Compound	Space group	Case	Method	E_surf [J/m^2]
CaRhSi	P21/c	(100) surface	r2SCAN	0.72